DFT results

According to r2SCAN, an indium(III) antimonide(001) slab [#205] (film 4.0 angstroms in thickness) has an ionisation energy of 5.29 eV. Experimentally, InSb (F-43m) has an ionisation energy of 4.77 eV.
At the rev-vdW-DF2 level, W_Te⁰ (site 2 of 3) in WMoSTe3 [#156] (24-atom simulation cell) shows an average outward movement of the atoms coordinating the defect site of -0.184 Å and a maximum host-atom displacement of 0.212 Å.